First-principles data

MnInF₃ (manganese indium fluoride) (space group P2₁3, No. 198) | LDA+U, by the generalised Bloch theorem | energy lowering from the most stable collinear to a spiral spin structure, calculated with generalised Bloch boundary conditions: 1.3 meV per magnetic atom | spin-spiral modulation wavelength with generalized Bloch boundary conditions: 21 Å
MgV₂O₃ (magnesium vanadium oxide) (space group I4/mmm, No. 139) | LDA+U, by the generalised Bloch theorem | energy lowering from the most stable collinear to a spiral spin structure, calculated with generalised Bloch boundary conditions: 15.3 meV per magnetic atom | spin-spiral modulation wavelength with generalized Bloch boundary conditions: 4 Å
LiMnP (lithium manganese phosphide) (space group Pbam, No. 55) | LDA+U, by the generalised Bloch theorem | energy lowering from the most stable collinear to a spiral spin structure, calculated with generalised Bloch boundary conditions: 3.1 meV per magnetic atom